DFT results

[ωB97M(2) with measured sublimation enthalpies] reaction 2 Al(CH3)3(g) + 5 MoO2Cl2(g) → Mo(s) + 4 MoOCl2(g) + 2 AlCl(g) + 6 CO(g) + 9 H2(g) (remark: the same calculation in ωB97M-V missed its lab check): ΔH_rxn(298 K) = 15.19 eV
[CCSD(T) with measured sublimation enthalpies] the reaction Ir(acac)(CO)2(g) + 10 H2O(g) → Ir(s) + 7 CO2(g) + 27/2 H2(g), acac: acetylacetonate: ΔH_rxn(298 K) = 3.94 eV
[ωB97M-V with measured sublimation enthalpies] the reaction Ru(C6H6)(tmm)(g) + 11 O3(g) → Ru(s) + C6H6(g) + 4 CO2(g) + 11 O2(g) + 3 H2O(g), tmm: trimethylenemethane (remark: this method missed its lab check): ΔH_rxn(298 K) = -46.84 eV
[CCSD(T) with measured sublimation enthalpies] reaction Rh(EtCp)(chd)(g) + 13 O2(g) → Rh(s) + 13 CO2(g) + 17/2 H2(g), chd: 1,3-cyclohexadiene: ΔH_rxn(298 K) = -55.09 eV